Q: What does r2SCAN give for Sn$_{2}$Ni$_{2}$ZrHf in Pm?
A: The number of electrons in occupied 5s states per Sn atom is 1.3, the DOS-weighted average of E − E$_{VBM}$ over occupied Sn 5s states is -7.73 eV, the number of electrons in occupied 5p states per Sn atom is 3.1 and the DOS-weighted average of E − E$_{VBM}$ over occupied Sn 5p states is -2.56 eV.

Task: estimate the r2SCAN result for TbFeC2 in Amm2.
Answer: number of electrons in occupied 5d states per Tb atom 2.0, E$_{F}$-referenced center of mass of the occupied Tb 5d partial DOS -3.56 eV, number of electrons in occupied 3d states per Fe atom 6.6, E$_{F}$-referenced center of mass of the occupied Fe 3d partial DOS -2.59 eV, number of electrons in occupied 2p states per C atom 3.3 and E$_{F}$-referenced center of mass of the occupied C 2p partial DOS -5.01 eV

Task: estimate the r2SCAN result for CoGa2 in Cmcm.
Answer: number of electrons in occupied 3d states per Co atom 8.0, E$_{F}$-referenced center of mass of the occupied Co 3d partial DOS -1.76 eV, number of electrons in occupied 4s states per Ga atom 1.0, E$_{F}$-referenced center of mass of the occupied Ga 4s partial DOS -6.81 eV, number of electrons in occupied 4p states per Ga atom 2.2 and E$_{F}$-referenced center of mass of the occupied Ga 4p partial DOS -4.22 eV

Task: estimate the r2SCAN result for Tc$_{2}$AgCsO$_{8}$ in C2/m.
Answer: number of electrons in occupied 5p states per Cs atom 6.0, DOS-weighted average of E − E$_{VBM}$ over occupied Cs 5p states -6.31 eV, number of electrons in occupied 4d states per Ag atom 9.8, DOS-weighted average of E − E$_{VBM}$ over occupied Ag 4d states -1.26 eV, number of electrons in occupied 4d states per Tc atom 4.2 and DOS-weighted average of E − E$_{VBM}$ over occupied Tc 4d states -5.38 eV

Task: estimate the r²SCAN+rVV10 result for C$_{26}$H$_{32}$N$_{2}$O$_{2}$ in P1.
Answer: number of electrons in occupied 2p states per C atom 2.8, DOS-weighted average of E − E$_{VBM}$ over occupied C 2p states -5.02 eV, number of electrons in occupied 1s states per H atom 0.7, DOS-weighted average of E − E$_{VBM}$ over occupied H 1s states -5.33 eV, number of electrons in occupied 2p states per O atom 4.2 and DOS-weighted average of E − E$_{VBM}$ over occupied O 2p states -4.75 eV

Task: estimate the r²SCAN+U result for PdMgCuF$_{6}$ in P4$_{2}$nm.
Answer: number of electrons in occupied 3d states per Cu atom 9.1, DOS-weighted average of E − E$_{VBM}$ over occupied Cu 3d states -3.97 eV, number of electrons in occupied 4d states per Pd atom 8.3, DOS-weighted average of E − E$_{VBM}$ over occupied Pd 4d states -1.89 eV, number of electrons in occupied 2p states per F atom 5.7 and DOS-weighted average of E − E$_{VBM}$ over occupied F 2p states -4.22 eV

Q: What does r²SCAN+rVV10 give for AgTeI3 in P1?
A: The number of electrons in occupied 4d states per Ag atom is 9.9, the DOS-weighted average of E − E$_{VBM}$ over occupied Ag 4d states is -3.01 eV, the number of electrons in occupied 5s states per Te atom is 1.9, the DOS-weighted average of E − E$_{VBM}$ over occupied Te 5s states is -11.33 eV, the number of electrons in occupied 5p states per Te atom is 3.7 and the DOS-weighted average of E − E$_{VBM}$ over occupied Te 5p states is -3.26 eV.

Q: What does r²SCAN+U give for TiGeVO$_{6}$ in P4$_{2}$nm?
A: The number of electrons in occupied 3d states per V atom is 2.9, the DOS-weighted average of E − E$_{VBM}$ over occupied V 3d states is -2.99 eV, the number of electrons in occupied 2p states per O atom is 4.9 and the DOS-weighted average of E − E$_{VBM}$ over occupied O 2p states is -3.29 eV.

Task: estimate the r²SCAN+rVV10 result for NiPSe$_{4}$ in C2/m.
Answer: number of electrons in occupied 3d states per Ni atom 8.6, E$_{F}$-referenced center of mass of the occupied Ni 3d partial DOS -2.98 eV, number of electrons in occupied 3p states per P atom 3.0, number of electrons in occupied 4p states per Se atom 4.3 and E$_{F}$-referenced center of mass of the occupied Se 4p partial DOS -3.57 eV

Q: What does r2SCAN give for InBa$_{5}$Ge$_{2}$ in I4/mcm?
A: The number of electrons in occupied 4s states per Ge atom is 1.7, the E$_{F}$-referenced center of mass of the occupied Ge 4s partial DOS is -7.51 eV, the number of electrons in occupied 4p states per Ge atom is 4.0 and the E$_{F}$-referenced center of mass of the occupied Ge 4p partial DOS is -1.33 eV.

Q: What does r2SCAN give for TlAu$_{3}$Na$_{2}$As$_{2}$ in R$\bar{3}$m?
A: The number of electrons in occupied 4s states per As atom is 1.7, the E$_{F}$-referenced center of mass of the occupied As 4s partial DOS is -10.55 eV, the number of electrons in occupied 4p states per As atom is 4.0 and the E$_{F}$-referenced center of mass of the occupied As 4p partial DOS is -2.50 eV.

Task: estimate the r2SCAN result for K$_{2}$U$_{3}$O$_{14}$Te$_{2}$ in P$\bar{1}$.
Answer: number of electrons in occupied 5s states per Te atom 1.3, DOS-weighted average of E − E$_{VBM}$ over occupied Te 5s states -8.05 eV, number of electrons in occupied 5p states per Te atom 1.9, DOS-weighted average of E − E$_{VBM}$ over occupied Te 5p states -4.14 eV, number of electrons in occupied 2p states per O atom 4.6 and DOS-weighted average of E − E$_{VBM}$ over occupied O 2p states -2.39 eV

Task: estimate the r²SCAN+rVV10 result for C30H18CuN2O8Re2S10 in P-1.
Answer: number of electrons in occupied 3p states per S atom 3.7 and DOS-weighted average of E − E$_{VBM}$ over occupied S 3p states -5.12 eV

Q: What does r²SCAN+rVV10 give for C$_{12}$H$_{14}$CoN$_{4}$O$_{6}$ in P$\bar{1}$?
A: The number of electrons in occupied 3d states per Co atom is 7.2, the DOS-weighted average of E − E$_{VBM}$ over occupied Co 3d states is -1.84 eV, the number of electrons in occupied 2p states per C atom is 2.4, the DOS-weighted average of E − E$_{VBM}$ over occupied C 2p states is -6.08 eV, the number of electrons in occupied 2p states per O atom is 4.8 and the DOS-weighted average of E − E$_{VBM}$ over occupied O 2p states is -4.63 eV.

Q: What does r²SCAN+U give for CoBaF$_{5}$ in P2$_{1}$2$_{1}$2$_{1}$?
A: The number of electrons in occupied 5p states per Ba atom is 6.0, the DOS-weighted average of E − E$_{VBM}$ over occupied Ba 5p states is -8.95 eV, the number of electrons in occupied 3d states per Co atom is 6.6, the DOS-weighted average of E − E$_{VBM}$ over occupied Co 3d states is -4.23 eV, the number of electrons in occupied 2p states per F atom is 5.7 and the DOS-weighted average of E − E$_{VBM}$ over occupied F 2p states is -2.02 eV.

Task: estimate the r²SCAN+rVV10 result for C10H8Cl2Cu2N2 in P21/c.
Answer: number of electrons in occupied 2p states per N atom 3.2, DOS-weighted average of E − E$_{VBM}$ over occupied N 2p states -5.91 eV, number of electrons in occupied 1s states per H atom 0.6, DOS-weighted average of E − E$_{VBM}$ over occupied H 1s states -7.27 eV, number of electrons in occupied 3d states per Cu atom 9.8 and DOS-weighted average of E − E$_{VBM}$ over occupied Cu 3d states -1.04 eV

Q: What does r²SCAN+U give for Mo2O2(PO4)(P2O7) in P21/c?
A: The number of electrons in occupied 4d states per Mo atom is 3.4, the DOS-weighted average of E − E$_{VBM}$ over occupied Mo 4d states is -5.39 eV, the number of electrons in occupied 3p states per P atom is 1.0, the DOS-weighted average of E − E$_{VBM}$ over occupied P 3p states is -6.70 eV, the number of electrons in occupied 2p states per O atom is 4.9 and the DOS-weighted average of E − E$_{VBM}$ over occupied O 2p states is -4.32 eV.

Task: estimate the r²SCAN+rVV10 result for IrLaSb$_{2}$ in Cmmm.
Answer: number of electrons in occupied 5d states per La atom 2.1, E$_{F}$-referenced center of mass of the occupied La 5d partial DOS -3.26 eV, number of electrons in occupied 4f states per La atom 0.2, E$_{F}$-referenced center of mass of the occupied La 4f partial DOS -2.24 eV, number of electrons in occupied 5d states per Ir atom 8.2 and E$_{F}$-referenced center of mass of the occupied Ir 5d partial DOS -3.06 eV

Q: What does r2SCAN give for PtRhFeMo in I$\bar{4}$m2?
A: The number of electrons in occupied 5d states per Pt atom is 8.8 and the E$_{F}$-referenced center of mass of the occupied Pt 5d partial DOS is -4.38 eV.

Task: estimate the r²SCAN+U result for Li$_{2}$MnAsO$_{7}$C in P2$_{1}$/m.
Answer: number of electrons in occupied 3d states per Mn atom 4.9, DOS-weighted average of E − E$_{VBM}$ over occupied Mn 3d states -3.75 eV, number of electrons in occupied 2p states per C atom 1.4, DOS-weighted average of E − E$_{VBM}$ over occupied C 2p states -6.46 eV, number of electrons in occupied 4s states per As atom 0.5 and DOS-weighted average of E − E$_{VBM}$ over occupied As 4s states -9.66 eV

Q: What does r2SCAN give for Rh$_{3}$NiLa$_{4}$ in Pmm2?
A: The number of electrons in occupied 4d states per Rh atom is 8.4 and the E$_{F}$-referenced center of mass of the occupied Rh 4d partial DOS is -2.32 eV.

Q: What does r²SCAN+rVV10 give for ScYTe$_{2}$ in P$\bar{3}$m1?
A: The number of electrons in occupied 4d states per Y atom is 2.3, the number of electrons in occupied 3d states per Sc atom is 2.0, the E$_{F}$-referenced center of mass of the occupied Sc 3d partial DOS is -2.61 eV, the number of electrons in occupied 5s states per Te atom is 1.7, the E$_{F}$-referenced center of mass of the occupied Te 5s partial DOS is -12.75 eV and the number of electrons in occupied 5p states per Te atom is 4.6.

Task: estimate the r2SCAN result for TiAg$_{2}$BaO$_{4}$ in I222.
Answer: number of electrons in occupied 2p states per O atom 5.0 and DOS-weighted average of E − E$_{VBM}$ over occupied O 2p states -3.70 eV

Q: What does r2SCAN give for RhFe$_{2}$ in Cmmm?
A: The number of electrons in occupied 3d states per Fe atom is 6.6, the E$_{F}$-referenced center of mass of the occupied Fe 3d partial DOS is -3.14 eV, the number of electrons in occupied 4d states per Rh atom is 8.4 and the E$_{F}$-referenced center of mass of the occupied Rh 4d partial DOS is -3.17 eV.